Formula; Space group; Case; Functional; Result
LuNbO2Se2; P-4m2; at p = 8 GPa; LDA; change in volume -9.436 %
C3Ge3Hf4Sn2; P3m1; -; GGA-PBEsol; density of states within about 0.4 eV of the Fermi level 0.448 states/eV per atom
S4Se2Ta3; -; nanosheet, cell parameters taken from Mo3Se2S4; r²SCAN; work function 5.69 eV
anatase (titanium(IV) oxide); -; (100)-plane biaxial strain: +1.5%; Buckingham (force field); "energy relative to the unstrained cell 5.932 meV/atom; mean in-plane stress, positive in tension 5.377 GPa"
CoPtSi4; R-3m; -; PET-OMat-S (machine-learned potential); volume 14.5 Å³ per atom
ordered Sb0.5P0.5AsGa; Imm2; -; PET-OMat-S (machine-learned potential); formation energy -0.03 eV per atom
AsRu2S; Pmm2; cell parameters taken from Ru2PS; GGA-PBEsol; "density of states within about 0.2 eV of the Fermi level 0.587 states/eV per atom; mean Fermi velocity 3.187 10⁵ m/s"
Ca4Co4Si3; C2/c; -; GGA-PBE; net magnetic moment 0.00 μB per atom